Crystal, Symmetry, Case, Theory, Remark, Result
monoclinic zirconia, #14, "lanthanum substitutional on zirconium, N↑ − N↓ equivalent to 1 μB at q = 0 and 0 μB at q = -1", hybrid DFT (HSE06), the same atoms are lower as another defect; such energies were too low in their lab check, "vertical optical emission energy, conduction band to defect, charge 0 before capture 2.94 eV"
H:Si(100)-2×1 with both atoms of every dimer singly terminated, -, "reaction Si-H* + Ge2H6 → Si-GeH3* + GeH4 (ligand exchange on a hydrogen-ended surface; GeH3 = germyl), 1.18 nm² supercell", transition-state theory on HSE06-D3(BJ)//r2SCAN+rVV10, not checked against measurements, log10(k/s⁻¹) from the adsorbed state at 300 °C -7.9; log10(k/s⁻¹) from the adsorbed state at 400 °C -4.8
gas-phase protolysis Pt(CH3)2(cod) + H2O2 → Pt(CH3)(OOH)(cod) + CH4, -, "cod: 1,5-cyclooctadiene", PW6B95-D3(BJ)//ωB97X-D3(BJ), the same calculation in ωB97M-V missed its lab check on transition metals' reaction enthalpies, enthalpy change from reactants to products at 298 K -56.4 kJ mol⁻¹
"hydroxylated monoclinic HfO2(-111), with 2.3 terminal OH and 2.3 bridging OH per nm²", -, "band of the O-H stretch of hydrogen-bonded OH bonded to three Hf (one mode per cell) at the reacting site after the step O-H* + O-MoO2Cl* → (O)2MoO2* + HCl (earlier: MoO2Cl2 binds at O-H and loses Cl as HCl), 1.3 nm² cell", rev-vdW-DF2, "other bonds also changed, which the equation doesn't show; the product may have lower forms", average bond length for the stretching mode 0.984 Å
α-cristobalite SiO2(101) with 4.9 single silanols per nm², -, "band of the Si-O stretch of OH bonded to Hf and Si (one mode per cell) at the reacting site after the step Hf-O-H* + SiCl4 → Hf-O-SiCl3* + HCl (earlier: HfCl4 binds at O-H and loses Cl as HCl, then H2O replaces the grafted group's Cl with OH, releasing HCl (three times)), 1.6 nm² cell", r2SCAN+rVV10, such values missed their lab check in r2SCAN+rVV10; the product may have lower forms, harmonic frequency ω 841 1/cm; harmonic vibrational frequency upon H-to-D isotopic substitution 854 1/cm
HZO, #7, "silicon substitutional on hafnium next to an oxygen self-interstitial, polar ortho. phase, Hf and Zr (001) planes stacked alternately, O site of coordination number 3, net charge -2, C1 defect symmetry", HSE06 at r2SCAN's lattice, -, ⟨d(Si–O)⟩ over 4 O neighbors of the defect Si 1.674 Å
"NH2/NH-terminated β-Si3N4(0001) (6.0 NH2 nm⁻², 6.0 NH nm⁻²)", -, "band of the Si-N stretch of NH2 bonded to Si (mixed with the motion of the slab's own bonds; 4 modes per cell) at the reacting site before the step N-H* + Hf(MeCp)2Me(OMe) → N-Hf(MeCp)2(OMe)* + CH4, cell area 1.5 nm²", DFT (PBEsol), -, average bond length for the stretching mode 1.732 Å
cubic Mo3Al, #223, "potassium diffusion by exchange with a vacancy, replacing molybdenum, with a molybdenum-site vacancy as its partner", PBEsol on r2SCAN geometries, the same calculation in r2SCAN missed its lab check, Q at fixed vacancy concentration 2.19 eV
"gallium zinc oxide (amorphous, 2 Ga per 1 Zn)", -, "Zn atom (bonded to 4 O; 3.82 Å from the defect) at interstitial H (charge +1; as a hydroxyl; nearest metals Zn at 2.3 Å, Ga at 2.4 Å, Zn at 2.5 Å, Ga at 2.7 Å and Ga at 3.2 Å)", HSE06 on r2SCAN geometries, such values missed their lab check; a learned potential made the glass; includes a lasting rearrangement of the glass, ⁶⁷Zn NQCC (C_Q) 23.1 MHz
cubic boron phosphide, #216, "P vacancy at the coherent twin boundary on (111), rotational twin, +1 charge state, energy zero at its bulk site on the lower-energy side of the polar interface", HSE06 on r2SCAN geometries (VASP), not checked against measurements; uncertain by about 0.005 eV from the potential step across the fault, "site energy ΔE in a hexagonal (h) stacking environment, 1.0 Å from the centre of the planar defect towards the cation-terminated face 0.144 eV; E_site (cubic stacking, 1.6 Å from the fault midplane toward the anion face) 0.084 eV; E_site (cubic stacking, 4.3 Å from the fault midplane toward the anion face) 0.012 eV"
NbSi2, P6222, "Mo on Nb's site, rich limits set by the pure elements or spontaneous vacancies, ignoring other compounds", RPBE on r2SCAN geometries, not checked against measurements, "solution energy of Mo under Nb-rich conditions, relative to bulk Mo 0.38 eV; solution energy of Mo under Si-rich conditions, relative to bulk Mo -1.20 eV"
"indium gallium oxide (amorphous, 3 In per 1 Ga)", -, "O atom (bonded to 2 In and 1 Ga; 2.78 Å from the defect) at an O vacancy holding one H (charge +1; as H on metal; the missing O was bonded to 4 In; nearest metals In at 2.2 Å, In at 2.4 Å, In at 2.6 Å, In at 2.7 Å and Ga at 2.9 Å)", LAK on r2SCAN geometries, such values missed their lab check; a learned potential made the glass, oxygen-17 quadrupolar coupling C_Q 4.06 MHz
the reaction Ir(EtCp)(CO)2* → Ir(cyclo[C(CHCH3)CHCHCHCH])(CO)2* + H* on Ir(111) precovered with 1.9 (EtCp) per nm², -, 1.61 nm² cell, optB88-vdW//rev-vdW-DF2, "the same calculation in rev-vdW-DF2 missed its lab check on clean surfaces' barriers; an adsorbate's ring lies on the surface, and has nearly left its metal", activation energy from the adsorbed reactant 0.45 eV
"SiH3CH3 at Ni-terminated Ni2Si(100) (δ phase, b < a < c axis convention) precovered by 2.9 CH2CHCH2 per nm²", -, surface cell area 1.05 nm², RPBE//rev-vdW-DF2, "the same calculation in rev-vdW-DF2 missed its lab check on clean surfaces; the layer rearranges into a higher form than its reference, and a lower one may exist; it may split as it lands", ΔΔE_ads vs. clean surface (positive = weaker binding) 0.78 eV
rhodium acetylacetonate Rh(acac)3 on rhodium (111) precovered with zinc at 15.9 atoms/nm², -, "1.57 nm² cell, acac: acetylacetonate", r2SCAN+rVV10//rev-vdW-DF2, the same calculation in rev-vdW-DF2 missed its lab check on clean surfaces; the slab's lower magnetic state isn't used; it binds differently on the clean surface, ΔΔE_ads vs. clean surface (positive = weaker binding) 2.62 eV
theta-alumina, -, "gallium substitutional on aluminum next to a hafnium substitutional on aluminum, charge 0, spin 1/2, on the Al site with 4 O at a mean 1.77 Å and the Al site with 6 O at a mean 1.93 Å, about C1 symmetry, nucleus: O with 1 Al at 1.79 Å, 1 Ga at 1.87 Å and 1 Hf at 2.02 Å, 2.02 Å from the atom with the most spin", DD-PBE0 on HSE06 geometries, this charge is never the stable one, a_iso(¹⁷O) -72.2 MHz; ¹⁷O anisotropic HFCC A_aniso (A∥ = A_iso + 2A_aniso) -14.7 MHz; C_Q(¹⁷O) -2.38 MHz; Voronoi atomic spin population ρ 0.105 electrons
gaseous MnCp(CO)(SMe2), -, name: carbonyl(cyclopentadienyl)(dimethyl sulfide)manganese, B2GP-PLYP-D3(BJ)//ωB97X-D3(BJ), spin-contaminated, electronic energy difference E(quintet) − E(triplet) 0.41 eV
amorphous-phase In2O3, -, "In atom (bonded to 5 O at 2.03 to 2.21 Å), pristine, quenched model 7", r2SCAN with semicore states, "such values missed their lab check, which had only other elements; a learned potential made the glass", ¹¹⁵In nuclear quadrupole coupling constant (C_Q) -196 MHz
clean (110) surface of tungsten, -, "surface W atom (bonded to H and 10 W, and to O of the adsorbate; 0.1 Å above the adsorbate-free surface's top heavy atom) beside the adsorbed product of the step H2O → OH* + H* (H2O dissociates at a bond to H), adsorbate coverage of 0.88 per nm²", r2SCAN ΔSCF on r2SCAN+rVV10 geometries, "its lab check passed, but had no case like this; the product may have lower forms", "E_B(W 4f7/2) (E_F = 0, calibrated to one experimental line) 31.41 eV; W 4f7/2 core-level shift with respect to the substrate line 0.02 eV; initial-state W 4f7/2 chemical shift referenced to the substrate signal 0.25 eV; ΔBE_final(W 4f7/2) vs. substrate peak -0.23 eV"
bare β-Ga2O3(010), -, "ordered monolayer of the phosphonic acid C6H7O3P (R-PO(OH)2 → RPO3H* + H*, R = phenyl, H* on a surface anion)", r2SCAN+rVV10 on rev-vdW-DF2 geometries, "not checked against measurements; the uncoated surface has a lower, rebuilt form; a small difference, which magnifies errors; at one density or more, protons moved, so the layer isn't quite the equation's product; at one density or more, includes a rearrangement of the surface", "ΔE per added molecule (1.46 → 2.91 molecules/nm², ΔE < 0 favorable) -4.2 eV; ΔE per added molecule (2.91 → 4.37 molecules/nm², ΔE < 0 favorable) -2.3 eV"
clean (110) surface of molybdenum, -, "band of the wag of NH2 bonded to Mo and N (one mode per cell) at the reacting site after the step N2H4 → NHNH2* + H* (N2H4 dissociates at a bond to H), cell area 1.1 nm²", rev-vdW-DF2, such values missed their lab check in r2SCAN+rVV10; the product may have lower forms, harmonic frequency ω 1045 1/cm
bare Ru(0001), -, "band of the C-O stretch of CO bonded to W (the lower in wavenumber of 2 such; 2 modes per cell) at the reacting site after the step W(CO)6 → W(CO)5* + CO*, 1.0 nm² cell", rev-vdW-DF2, not checked against measurements; the product may have lower forms, IR band intensity per simulation cell (electric field along the surface normal) 10 km/mol
abstraction reaction Ta(CH3)3Cl2 + CH3 → Ta(CH2)(CH3)2Cl2 + CH4 in the gas phase, -, -, r2SCAN-D4//ωB97X-D3(BJ), the same calculation in ωB97M-V missed its lab check on transition metals' reaction enthalpies, enthalpy change from reactants to products at 298 K -32.7 kJ mol⁻¹
aqueous protolytic equilibrium [ScCl(H2O)5]²⁺ ⇄ [ScCl(OH)(H2O)4]⁺ + H⁺, -, -, DLPNO-CCSD(T)/CBS//B3LYP-D4 plus ωB97M-V/SMD solvation with no outer waters and a literature proton hydration energy, the same calculation in ωB97M-V/SMD missed its lab check; the method's mean absolute error on like measurements is 4.4 log units, acid dissociation constant (pKa) at 25 °C 1.4